| formula | system | functional | remark | mean Bader charge of H2O bound to no cations (at the polarization's negative face) [e] | average bond length of H2O coordinated to 1 cation on the negatively polarized surface [Å] | average Bader charge qB of H2O attached to 1 cation on the negatively polarised face [e] |
|---|---|---|---|---|---|---|
| a free-standing (101) film of 8 cation layers cut from polar orthorhombic (Pca21) ZrO2 | polar axis c, with 5 H2O taken up on each face per 37 Å² cell | r²SCAN+rVV10 | not checked against measurements; it may have no barrier to the lower form; only metastable | 0.00 | 2.25 | -0.02 |